Calculated properties

## YFe3 (R-3m)
DFT (r2SCAN) results
energy of cohesion: 4.52 eV/atom

## half-Heusler ZrCoSb
PBE0 results
elastic stiffness constant C33: 310 GPa
elastic stiffness constant C44: 78.2 GPa
elastic stiffness constant C66: 78.2 GPa